Compound & Symmetry & Case & Method & Remark & Result \\
\hline
4H-SiC & P6$_{3}$mc & native C interstitial next to a C-on-Si antisite, lowest-energy configuration for each charge state & r²SCAN & the spin is unsure; not checked against measurements & relaxation volume in charge state 0 1.5 Å^3; biaxial strain coefficient of the formation energy, (001) plane, tensile strain positive, charge state q = 0 -15 meV/%; strain derivative of the defect formation energy for uniaxial stress along [100] (tensile strain positive), charge state 0, minimum over defect orientations -79 meV/%; rate of change of the formation energy with uniaxial-stress tensile strain along [100], q = 0, highest value over orientations 140 meV/% \\
monoclinic HfO$_{2}$ & P2$_{1}$/c & Nb at the Hf position next to In at the Hf position, lowest-energy configuration for each charge state & HSE & not checked against measurements & relaxation volume in charge state 0 -0.6 Å^3; biaxial strain coefficient of the formation energy, (001) plane, tensile strain positive, charge state q = 0 44 meV/%; strain derivative of the defect formation energy under uniaxial tension along [100], charge state 0 12 meV/% \\